DFT-r2SCAN predicts that Zn2Ga3AlO8 [R-3m] (+3% biaxial strain in the (0001) plane, other dimensions held) (remark: doubtful: two programs disagree under PBEsol) has an energy relative to the unstrained cell of 25.94 meV/atom.
DFT-HSE06 predicts that SrCa<sub>5</sub>Te<sub>6</sub> [C2/m, no. 12] has a lattice constant a of 7.880 Å, a lattice constant b of 13.65 Å, a lattice constant c of 7.879 Å, a density of 4.381 g/cm³, a mean distance to the nearest neighbour of 3.179 Å and a β of the conventional cell of 109.5 °.
PET-OMat-S (machine-learned potential) predicts that KNa<sub>3</sub>O<sub>2</sub> [P-4m2, no. 115] has a volume of 16.7 Å³/atom.
DFT-r2SCAN predicts that Li2RaGeSe4 [I-42m] has a lowest optical phonon at the zone centre (negative if imaginary) of 55.82 cm⁻¹.
PET-MAD-S 1.6 (machine-learned potential) gives Ta<sub>2</sub>Pd [P4/nmm, no. 129] a volume of 17.0 Å³/atom.
DFT-PBEsol gives Nb<sub>2</sub>VMn<sub>3</sub> [P4/mmm, no. 123] ((110) in-plane biaxial strain of +3%, no out-of-plane cell relaxation) a lowest optical phonon at the zone centre (negative if imaginary) of 88.66 cm⁻¹.
AK13 gives NaInTe<sub>2</sub> [I4/mcm, no. 140] a calculated smallest direct gap of 1.538 eV.
DFT-HSE06 predicts that CaAgP [P63/mmc] has a calculated smallest direct gap of 0.928 eV.